Calculated properties

formula; symmetry; system; method; remark; E_form [eV]
PtRh2Mg; P4/mmm; Vac_Pt⁰, 32-atom simulation cell, with respect to the elemental phases; rMS-RPBEl; doubtful: it includes the strain energy of another functional's geometry; 2.74
Sn5Ge9Si2; Cm; neutral Sn vacancy (site 2 of 5), 48-atom cell, from the pure elements; PET-OMat-S (machine-learned potential); -; -0.06
Cd4S3Se; Pm; neutral Cd vacancy (site 4 of 4), 32-atom cell, from the pure elements; r2SCAN+D3(BJ); -; 4.46
TiHf5C6; P-3m1; B_i⁰, 36-atom simulation cell, with respect to the elemental phases; GGA-PBEsol; -; 1.09
Cu3AgSr2Sb4; P-4m2; Vac_Sb⁰ (site 1 of 3), 30-atom simulation cell, with respect to the elemental phases; TM; doubtful: it includes the strain energy of another functional's geometry; 1.20
Au2CuSn4; C2/m; neutral Sn vacancy (5-fold site), 28-atom cell, from the pure elements; PET-OMat-S (machine-learned potential); -; 0.98
Hf4S5Se3; P3m1; Vac_S⁰ (site 1 of 5), 36-atom simulation cell, with respect to the elemental phases; PET-OMat-S+D3(BJ) (machine-learned potential); -; 3.92
Y6CoI10; P-1; neutral Y-on-I antisite (site 3 of 5), 34-atom cell, from the pure elements; r²SCAN; -; 4.46
Mg3Y2Si3N8; Pm; neutral H interstitial, 32-atom cell, from the pure elements; r²SCAN; -; 0.73
Sb3Se4; R-3m; Vac_Sb⁰ (site 1 of 2), 49-atom host supercell, Se-rich regime; PET-OMat-S (machine-learned potential); doubtful: it includes the strain energy of another functional's geometry; -1.60
Cr2Zr3N5; C2/m; Vac_Zr⁰ (site 2 of 2), 30-atom simulation cell, with respect to the elemental phases; PET-OMat-S (machine-learned potential); -; 2.42
CuRbC2; P42/mmc; Rb_i⁰, 32-atom simulation cell, with respect to the elemental phases; LDA; doubtful: it includes the strain energy of another functional's geometry; -0.10